With r2SCAN+U+rVV10, we obtain for trigonal CoB4O6F2 (P-3, No. 147) (remark: the magnetic order is undecided) a maximum atomic magnetic moment μ_max of 2.65 μ_B, a volume magnetization μ_0M of 0.30 T and an energy gain of the FM state over the most stable alternative spin configuration of 0.0 meV per magnetic atom.
With r²SCAN, we obtain for orthorhombic Ag3SnF8 (C222, No. 21) (remark: the magnetic order is undecided) a maximum atomic magnetic moment μ_max of 0.31 μ_B, a volume magnetization μ_0M of 0.05 T, a magnitude of the spin polarisation of the Fermi-level density of states of 96 % and an energy gain of the FM state over the most stable alternative spin configuration of 2 meV per magnetic atom.
Calculations on BaSrCu2O4 (P42/nnm) with r2SCAN+U yield a maximum atomic magnetic moment μ_max of 0.51 μ_B, a volume magnetization μ_0M of 0.00 T and an energy gain of the FM state over the most stable alternative spin configuration of -101 meV per magnetic atom.
Calculations on rhombohedral Ba4Tc3O12 (R-3m, No. 166) with PBEsol yield a maximum atomic magnetic moment μ_max of 0.26 μ_B, a volume magnetization μ_0M of 0.01 T and a magnitude of the spin polarisation of the Fermi-level density of states of 29 %.
Experimentally, MnTe (NiAs type, P63/mmc) has an ordered moment of 5 μB (for Mn). With r²SCAN, we obtain for zincblende manganese monotelluride a maximum atomic magnetic moment μ_max of 4.36 μ_B, a volume magnetization μ_0M of 0.00 T and an energy gain of the FM state over the most stable alternative spin configuration of -100 meV per magnetic atom.
With r2SCAN+U, we obtain for monoclinic YMnInO5 (C2/m, No. 12) (remark: the magnetic order is undecided) a maximum atomic magnetic moment μ_max of 2.64 μ_B, a volume magnetization μ_0M of 0.35 T and an energy gain of the FM state over the most stable alternative spin configuration of 0.0 meV per magnetic atom.
With r2SCAN+rVV10, we obtain for Ni2MoS5 (P21/m) a maximum atomic magnetic moment μ_max of 0.75 μ_B, a volume magnetization μ_0M of 0.01 T and a magnitude of the spin polarisation of the Fermi-level density of states of 51 %.
With r²SCAN, we obtain for rhombohedral Pt3AgO (R-3m, No. 166) (remark: the magnetic order is undecided) a maximum atomic magnetic moment μ_max of 0.48 μ_B, a volume magnetization μ_0M of 0.00 T, a magnitude of the spin polarisation of the Fermi-level density of states of 0.00 % and an energy gain of the FM state over the most stable alternative spin configuration of -2 meV per magnetic atom.